Computed values

r2SCAN run on Ba3ZrIr2O9 (space group #194) finished: mean on site force constant (Ba) = 89 N/m, mean on site force constant (Zr) = 319 N/m, mean on site force constant (Ir) = 654 N/m, mean on site force constant (O) = 187 N/m
r2SCAN run on CdSb2O6 (space group #162) finished: mean on site force constant (Cd) = 104 N/m, mean on site force constant (Sb) = 597 N/m, mean on site force constant (O) = 239 N/m